Calculated properties

RbTeO3 (space group I4mm, No. 107), gap: G0W0 / derived from HSE06, and from the Bethe-Salpeter equation (on r2SCAN's bands, from G0W0's gap), with any spin-orbit correction / lowest bright exciton energy (incl. any SOC shift) 2.58 eV
Ti3GeO8 (space group P-4m2, No. 115), gap: G0W0 / derived from HSE06+D3, and from the Bethe-Salpeter equation (on r2SCAN's bands, from G0W0's gap), with any spin-orbit correction / lowest bright exciton energy (incl. any SOC shift) 4.17 eV
In2Sb(PF6)2Cl3 (space group P1, No. 1), gap: G0W0 / derived from HSE06, and from the Bethe-Salpeter equation (on r2SCAN's bands, from G0W0's gap), with any spin-orbit correction / lowest bright exciton energy (incl. any SOC shift) 5.44 eV
molybdenum trioxide (space group R3, No. 146), gap: G0W0 / derived from HSE06, and from the Bethe-Salpeter equation (on r2SCAN's bands, from G0W0's gap), with any spin-orbit correction / lowest bright exciton energy (incl. any SOC shift) 3.54 eV
LiDy4MgHfTaO12 (space group P-1, No. 2), gap: G0W0 / derived from HSE06, and from the Bethe-Salpeter equation (on r2SCAN's bands, from G0W0's gap), with any spin-orbit correction / lowest bright exciton energy (incl. any SOC shift) 5.58 eV
BaScInWO6 (space group F-43m) / derived from HSE06, and from the Bethe-Salpeter equation (on r2SCAN's bands, from G0W0's gap), with any spin-orbit correction / lowest bright exciton energy (incl. any SOC shift) 2.17 eV
HfTi2SnO7 (space group Cm, No. 8), gap: G0W0 / derived from HSE06, and from the Bethe-Salpeter equation (on r2SCAN's bands, from G0W0's gap), with any spin-orbit correction / lowest bright exciton energy (incl. any SOC shift) 3.17 eV
AgMg2AlS4 (space group I-42m, No. 121) / the Bethe-Salpeter equation (on r2SCAN's bands, from G0W0's gap), with any spin-orbit correction / lowest bright exciton energy (incl. any SOC shift) 4.12 eV
tetragonal BaO2 (space group I4/mmm) / derived from the Bethe-Salpeter equation (on r2SCAN's bands, from G0W0's gap), with any spin-orbit correction / lowest bright exciton energy (incl. any SOC shift) 4.13 eV
Nd2ScInO6 (space group P31m), gap: G0W0 / derived from HSE06, and from the Bethe-Salpeter equation (on r2SCAN's bands, from G0W0's gap), with any spin-orbit correction / lowest bright exciton energy (incl. any SOC shift) 4.34 eV
GaBCH3F3 (space group P-3m1, No. 164), gap: G0W0 / derived from HSE06, and from the Bethe-Salpeter equation (on r2SCAN's bands, from G0W0's gap), with any spin-orbit correction / lowest bright exciton energy (incl. any SOC shift) 6.95 eV
Li2MgTaNb3O8 (space group R-3m, No. 166), gap: G0W0 / the Bethe-Salpeter equation (on r2SCAN's bands, from G0W0's gap), with any spin-orbit correction / lowest bright exciton energy (incl. any SOC shift) 2.32 eV
monoclinic dysprosium oxide / derived from HSE06, and from the Bethe-Salpeter equation (on r2SCAN's bands, from G0W0's gap), with any spin-orbit correction / lowest bright exciton energy (incl. any SOC shift) 5.96 eV
Na2MgNb4O8 (space group P2/m) / the Bethe-Salpeter equation (on r2SCAN's bands, from G0W0's gap), with any spin-orbit correction / lowest bright exciton energy (incl. any SOC shift) 2.24 eV
Sr9Y2O12 (space group P-3m1, No. 164), gap: G0W0 / derived from HSE06, and from the Bethe-Salpeter equation (on r2SCAN's bands, from G0W0's gap), with any spin-orbit correction / lowest bright exciton energy (incl. any SOC shift) 5.23 eV